First-principles data

hexagonal lanthanum oxide, (11-22) facet / r2SCAN / surface energy: 1.00 J/m²